With DFT (PBE), we obtain for a two-dimensional (2D) nanosheet of Sn2GeSe6 (+6% equibiaxial in-plane strain) (remark: without LO-TO splitting) a highest-frequency Γ mode without LO–TO splitting of 238 cm⁻¹.
Calculations on Cd3ZnS4 in Cm, no. 8 with PBE0@PBE yield a calculated bandgap of 3.01 eV.
Calculations on 1T-SnSe2 (+2% (0001) biaxial strain, out-of-plane dimension fixed) with MACE-MPA-0+D3(BJ) (machine-learned potential) yield an energy difference ΔE with respect to the unstrained lattice of 7.527 meV per atom and an avg. in-plane stress (+ = tension) of 2.233 GPa.
With PET-OMat-S (machine-learned potential), we obtain for MoW in Cmmm, no. 65 (+1% biaxial strain parallel to (010)) (remark: without LO-TO splitting) a highest-frequency Γ mode without LO–TO splitting of 234 cm⁻¹.
Calculations on Fe3PdPt3 in R3, no. 146 (constrained to the Co3PdFe3 lattice) with DFT (PBE) yield a magnetization M of 1.18 μB/atom.
With DFT (PBE), we obtain for GdLaPt4 in F-43m a calculated bandgap of 0.00 eV.
Calculations on Ru2GeSi in Pmn21, no. 31 with DFT-LDA yield a mean atomic volume of 13.7 A^3/atom.
With GW (G0W0 from PBE), we obtain for Ga4NP3 in P-4m2, no. 115 (applied [100]–[001] shear of +6.75%) a calculated bandgap of 0.85 eV.
Calculations on MgZnO2 in R-3m (-0.75% uniaxial strain along [0001]) with PBE+U+D3(BJ)-ATM yield a total (electronic + ionic) dielectric constant of 16.2.
With DFT (PBEsol), we obtain for MgSiO3 in Imm2, no. 44 (relaxed from the Imm2 structure) a total (electronic + ionic) dielectric constant of 12.4. Experiment gives MgSiO3 (enstatite, Pbca) a static permittivity of 8 (typical rounded value, at MHz to GHz).
Calculations on InAuBaAs2 in P3m1, no. 156 (-3% uniaxial deformation along [0001]) with optB88-vdW yield a mean atomic volume of 28.5 A^3/atom.
With r2SCAN+rVV10, we obtain for Ta2LuLaS8 in Cm, no. 8 a mean atomic volume of 23.2 A^3/atom.